## α-cristobalite SiO2(101) with a single-silanol density of 4.9 nm⁻², band of the antisymmetric Si-C stretch of CH3 bonded to Si (mixed with the rock of CH3 bonded to Si; skeletal bend at Si bonded to two C and two O; one mode per cell) at the reacting site after the step O-H* + SiMe3(OEt) → O-SiMe2(OEt)* + CH4, 1.6 nm² cell
DFT-PBEsol results
remark: not checked against measurements; the product may have lower forms; rough, from few k-points
in-plane IR intensity per cell (x + y): 100 km/mol

## OH-terminated amorphous InGaZnO4 (6.9 OH nm⁻²), band of the bend of OH bonded to Hf and In (the lower in wavenumber of 2 such; one mode per cell) at the reacting site before the step O-HfCl3* + H2O → O-HfCl2(OH)* + HCl (earlier: HfCl4 binds at O-H and loses Cl as HCl), 1.2 nm² cell
DFT-PBEsol results
remark: not checked against measurements; one small patch, and a learned potential made the glass; other bonds also changed, which the equation doesn't show
integrated IR absorption intensity per cell, polarised along the surface normal: 57 km/mol